Simulation summary

crystal & symmetry & system & theory & result \\
\hline
MAX-phase Nb2GaC & - & - & PBE & formation energy -0.61 eV per atom \\
orthorhombic Hf2ZrAl & No. 25 & (010) biaxial strain, ε = +0.8% & PBEsol & lattice constant a 3.120 Å; lattice constant b 4.925 Å; lattice constant c 5.335 Å; density 9.625 g/cm³; mean distance to the nearest neighbour 3.014 Å; shortest distance from Zr to its first shell of neighbours 3.018 Å \\
cubic Cs2CdPbF6 & No. 225 & - & PBEsol & volume 19.9 Å³ per atom \\
GaAl2As3 & I-4m2 & - & PET-OMAD-S (machine-learned potential) & bulk modulus 66 GPa \\